First-principles data

Compound & Symmetry & Case & Functional & Remark & Result \\
\hline
C5H8S3 & C2/c & - & optB88-vdW & - & harmonic mean of the directional hole effective masses 3.289 mₑ \\
SnH3BrClF & Pnma & - & r²SCAN+rVV10 & - & harmonic mean of the directional hole effective masses 2.889 mₑ \\
tetragonal Cu$_3$TaSe$_4$ & I$\bar{4}$2m, No. 121 & - & r²SCAN & - & harmonic mean of the directional hole effective masses 0.680 mₑ \\
tetragonal Ga$_2$Se$_2$Te & I4$_1$md, No. 109 & -1% biaxial strain in the (100) plane & r²SCAN & - & harmonic mean of the directional hole effective masses 0.473 mₑ; energy difference ΔE with respect to the unstrained lattice 1.266 meV atom⁻¹; average of the two in-plane principal stresses (tension taken as positive) -0.610 GPa \\
hexagonal GeHF$_3$ & P6$_3$, No. 173 & at 8 GPa & r²SCAN+rVV10 & - & harmonic mean of the directional hole effective masses 2.204 mₑ \\
orthorhombic ZnSnP$_2$ & Aem2, No. 39 & - & PBEsol & doubtful & harmonic mean of the directional hole effective masses 0.139 mₑ \\
K2NiF4-type Ca$_2$GeO$_4$ & I4/mmm, No. 139 & +0.75% biaxial strain in the (100) plane & WC & - & harmonic mean of the directional hole effective masses 1.250 mₑ \\
monoclinic HfAl$_2$F$_8$ & C2/m, No. 12 & -2% biaxial strain in the (010) plane & GLLB-SC & doubtful & harmonic mean of the directional hole effective masses 2.969 mₑ \\
hexagonal BaHOBr & P6$_3$mc, No. 186 & on the lattice of SrHOBr & LDA & - & harmonic mean of the directional hole effective masses 2.482 mₑ \\
monoclinic Zn$_4$AtI$_7$ & Cm, No. 8 & - & LDA & doubtful & harmonic mean of the directional hole effective masses 0.645 mₑ \\
tetragonal La$_2$TiN$_2$Se$_2$ & I4/mmm, No. 139 & - & r²SCAN & - & harmonic mean of the directional hole effective masses 0.310 mₑ \\
rhombohedral InSc$_2$Al$_4$N$_7$ & R3m, No. 160 & on the lattice of InGa2Al4N7 & r²SCAN & - & harmonic mean of the directional hole effective masses 0.801 mₑ \\
monoclinic Si$_2$H$_2$Cl$_4$ & P2$_1$/c, No. 14 & - & LDA & doubtful & harmonic mean of the directional hole effective masses 5.922 mₑ \\
monoclinic ordered Sc$_{0.75}$Al$_{0.125}$Ga$_{0.125}$N & C2, No. 5 & - & LDA & - & harmonic mean of the directional hole effective masses 0.460 mₑ \\
monoclinic Ga$_2$AlB$_2$As$_5$ & Cm, No. 8 & +1% biaxial strain in the (010) plane & r²SCAN & - & harmonic mean of the directional hole effective masses 0.204 mₑ; energy difference ΔE with respect to the unstrained lattice 2.665 meV atom⁻¹; average of the two in-plane principal stresses (tension taken as positive) 2.221 GPa \\
Mg3HgS4 & Pmm2 & - & r²SCAN & doubtful & harmonic mean of the directional hole effective masses 0.906 mₑ \\